First-principles data

Crystal	Symmetry	Functional	Remark	Formation energy [eV atom⁻¹]
Ga₂Al₄NAs₅	P3m1	PBEsol	-	-0.35
Ga₃NP₂	P3m1	PBEsol	-	-0.25
Ta₄CN₃	Pm-3m	SevenNet-l3i5 (machine-learned potential)	-	-0.84
InGaP₂	P3m1	MACE-MPA-0 (machine-learned potential)	-	-0.29
Sn₂SiGe₃	Cm	r2SCAN	-	0.06
Co₄NiGe₁₀	I4/mmm	PBEsol	-	-0.22
hexagonal InGaO₃	P6₃/mmc	PBEsol	-	-1.83
Cu2ClI	R-3m	PET-OMat-S (machine-learned potential)	-	-0.16
Sc₄AlGaN₆	C2	PBEsol	doubtful: it includes the strain energy of another functional's geometry	-1.58
SnPb₃Si	R3m	PET-MAD-S 1.6 (machine-learned potential)	-	0.29
Ga₃P₂As	I-4m2	vdW-DF2	-	-0.38
Ga₂SbCl	P-6m2	rev-vdW-DF2	-	-0.26
VNF	Cmmm	r2SCAN	not the ground state; doubtful: it includes the strain energy of another functional's geometry	-1.70
Ag₄AlVO₆	F222	LDA	doubtful: it includes the strain energy of another functional's geometry	-1.50
Al3NSb2	P3m1	PBE	-	0.01
Ca6SiGeN2	Fm-3m	LDA	-	-0.90